## La3Lu3MoSb2 (P-62m), (10-10) surface
DFT (r2SCAN) results
γ_surf: 0.88 J m-2

## YHf2Re6 (Cmcm), (010) surface
DFT (r2SCAN) results
γ_surf: 2.16 J m-2

## (20-1) W3Ni4Pd4 surface (C2/m, monoclinic), spin-paired calculation
DFT (r2SCAN) results
γ_surf: 2.29 J m-2

## (001) Ca2Bi10O17 surface (P1, triclinic)
r2SCAN+rVV10 results
γ_surf: 0.21 J m-2

## TiVO4(OH) (Cc, monoclinic), (110) facet
r2SCAN+U+rVV10 results
γ_surf: 0.66 J m-2

## (11-20) Ba23HgSb8(BO3)8 surface (P3m1, trigonal)
DFT (r2SCAN) results
γ_surf: 0.92 J m-2

## (111) CaNi8Zn4 surface (I4/mmm, tetragonal), spin-paired calculation
DFT (r2SCAN) results
γ_surf: 1.67 J m-2

## (02-21) Li3Ta8Co8Ga3Sn5 surface (R3m, rhombohedral), spin-paired calculation
DFT (r2SCAN) results
remark: may be polar
γ_surf: 2.37 J m-2

## (502) CuP surface (Pbca, orthorhombic)
DFT (r2SCAN) results
γ_surf: 0.84 J m-2

## (0001) Sc2Zr7N10 surface (P63/mmc, hexagonal)
DFT (r2SCAN) results
γ_surf: 0.33 J m-2

## (20-23) MoBe2 surface (P63/mmc, hexagonal)
DFT (r2SCAN) results
γ_surf: 3.29 J m-2

## (010) Sr2Nb2O7 surface (Cmcm, orthorhombic)
DFT (r2SCAN) results
γ_surf: 0.51 J m-2

## (20-21) ZrPb2 surface (P6222, hexagonal)
DFT (r2SCAN) results
γ_surf: 0.86 J m-2

## (100) NaHg2GaSe4 surface (I-4, tetragonal)
DFT (r2SCAN) results
γ_surf: 0.29 J m-2

## (112) ZrPtGe surface (Pnma, orthorhombic)
DFT (r2SCAN) results
γ_surf: 1.75 J m-2

## (1-22) Y6Mg3O2N2Se6F2 surface (P-1, triclinic)
r2SCAN+rVV10 results
γ_surf: 0.75 J m-2